First-principles data

HfZrO4 (space group P-4m2) (-2% biaxial strain in the (001) plane) was studied in HSE06@PBE, where its calculated minimum direct energy gap equals 6.476 eV.